Computed values

At the r2SCAN shifted to the HSE06 gap level, CuGaSeS (space group I212121) shows a refractive index n along [100] at λ = 589 nm of 3.05, a refractive index nb at 589 nm of 3.05 and a refractive index along the c axis at 589 nm of 2.99. According to r2SCAN shifted to the HSE06 gap, trigonal CsPuMo2O8 (space group P-3m1, trigonal) has a n(E ⊥ c) at 589 nm of 1.94 and a refractive index along the c axis at 589 nm of 1.89. According to r2SCAN+rVV10 shifted to the HSE06 gap, monoclinic CsNaPbS2 (space group C2/m, monoclinic) has a refractive index at 589 nm in a direction 36° from the a axis of 2.23, a n at 589 nm along the indicatrix axis 40° from the crystallographic c axis of 2.40 and a refractive index nb at 589 nm of 2.45. According to r2SCAN shifted to the HSE06 gap, triclinic Ba2VO2F5 (space group P-1, triclinic) has a n at 589 nm along the indicatrix axis 51° from the crystallographic c axis of 1.62, a n at 589 nm along the indicatrix axis 39° from the crystallographic c axis of 1.71 and a refractive index at 589 nm in a direction 26° from the a axis of 1.82. At the r2SCAN+rVV10 shifted to the HSE06 gap level, C6H6Br3N (space group P21/m) shows a refractive index nb at 589 nm of 1.65, a n at 589 nm along the indicatrix axis 51° from the crystallographic c axis of 1.86 and a refractive index at 589 nm in a direction 34° from the a axis of 2.11. At the r2SCAN+rVV10 shifted to the HSE06 gap level, orthorhombic Rb8Bi2Se (space group Immm, orthorhombic) shows a refractive index n along [100] at λ = 589 nm of 3.05, a refractive index nb at 589 nm of 3.23 and a refractive index along the c axis at 589 nm of 2.91. At the r2SCAN shifted to the HSE06 gap with spin–orbit coupling level, RaSrTe2 (space group R-3m) shows a n(E ⊥ c) at 589 nm of 2.49 and a refractive index along the c axis at 589 nm of 2.51. At the r2SCAN+rVV10 shifted to the HSE06 gap level, C30H22F10N2O4 (space group P-1) shows a refractive index at 589 nm in a direction 23° from the a axis of 1.47, a n at 589 nm along the indicatrix axis 37° from the crystallographic c axis of 1.87 and an index of refraction at 589 nm along a principal axis tilted 46° from b of 2.00. According to r2SCAN shifted to the HSE06 gap, trigonal NdYCu2O4 (space group P-3m1, trigonal) has a n(E ⊥ c) at 589 nm of 2.20 and a refractive index along the c axis at 589 nm of 2.03. According to r2SCAN shifted to the HSE06 gap with spin–orbit coupling, CsBiMgI6 (space group P312) has a n(E ⊥ c) at 589 nm of 2.48 and a refractive index along the c axis at 589 nm of 2.30. At the r2SCAN shifted to the HSE06 gap level, KCr3Te3 (space group P63/m) shows a n(E ⊥ c) at 589 nm of 2.77 and a refractive index along the c axis at 589 nm of 3.10. At the r2SCAN+U shifted to the HSE06 gap level, orthorhombic K2Co2F7 (space group Ama2, orthorhombic) shows a refractive index n along [100] at λ = 589 nm of 1.60, a refractive index nb at 589 nm of 1.60 and a refractive index along the c axis at 589 nm of 1.56. According to r2SCAN+rVV10 shifted to the HSE06 gap, triclinic C40H28CuN2O6 (space group P-1, triclinic) has a refractive index at 589 nm in a direction 38° from the a axis of 1.65, a n at 589 nm along the indicatrix axis 36° from the crystallographic c axis of 2.06 and an index of refraction at 589 nm along a principal axis tilted 18° from b of 2.54. At the r2SCAN shifted to the HSE06 gap level, tetragonal RbLa9Ir4O24 (space group I4/m, tetragonal) shows a n(E ⊥ c) at 589 nm of 2.31 and a refractive index along the c axis at 589 nm of 1.99. According to r2SCAN+rVV10 shifted to the HSE06 gap, trigonal HoErGeBr2 (space group P3m1, trigonal) has a n(E ⊥ c) at 589 nm of 2.45 and a refractive index along the c axis at 589 nm of 3.07. At the r2SCAN shifted to the HSE06 gap level, Pr4O4S3 (space group Amm2) shows a refractive index n along [100] at λ = 589 nm of 2.66, a refractive index nb at 589 nm of 2.28 and a refractive index along the c axis at 589 nm of 2.18.